S3Sr2Y [I4/mmm] by r2SCAN+rVV10 → density 4.05 g/cm³, energy above competing phases 63 meV/atom, cohesive energy 5.28 eV/atom, states at Fermi level 0.26 per eV per atom
LaBS3 [Pna21] by r²SCAN → formation energy -1.6 eV per atom
tetragonal Pt2Si(101) by the study of adsorption in HSE06+D4 (starting from r2SCAN's structures) → adsorption energy of H by HSE06+D4 -0.02 eV, adsorption energy of S by HSE06+D4 -0.66 eV, adsorption energy of H less that of S by HSE06+D4 0.64 eV
N71SbW4 [P1] by HSE06+D3 → volume 15 Å³ per atom
Ca3Cd7Cl10H10O10(001) [P2/m] by r2SCAN+rVV10 → semilocal ionisation energy 8.38 eV, semilocal electron affinity 6.56 eV
V2O5·3H2O [C2] by HSE06 → theoretical band gap 1.6 eV
ordered ZnBe2Se0.5S2.5 [Cm], carriers: electrons by HSE06 → electron mass in HSE06, in the lightest direction 0.38 mₑ, electron mass in HSE06, in the heaviest direction 0.39 mₑ, assured density-of-states mass of the electrons in HSE06 0.45 mₑ, complexity factor of the electrons in HSE06 3.2, assured complexity factor of the electrons in HSE06 1.2, least vertical distance from the electrons' band to the next, near its edge, in HSE06 1.18 eV
La15TcO16Se4S8 [Pmm2], (102) surface by r²SCAN (remark: may be polar) → surface energy 0.8 J/m²
In3O2Y7(001) [I4/mmm] by RPBE → adsorption energy of N by RPBE -0.97 eV
AlCd2Mg5Se8Tl [P2_1/m] by r²SCAN → formation energy -1.1 eV per atom
V4P3S [P63/mmc] by r²SCAN → theoretical band gap 0.0 eV
As2Ba4Bi5(20-1) [P2/m] by r2SCAN+rVV10 → work function 3.2 eV
AgHgPd4Y(010) [Cmmm] by r²SCAN → work function 4.1 eV
MgO3Si [P-1] by HSE06 → theoretical least direct gap 5.79 eV [experiment: MgO3Si (enstatite, Pbca): band gap 8.8 eV (300 K, normal-incidence specular reflectance)]
AsNiZr [P-6m2] by OFR2 → density 7.88 g/cm³, states at Fermi level 0.67 per eV per atom
Zr7N9 [Immm] by r²SCAN → volume 13 Å³ per atom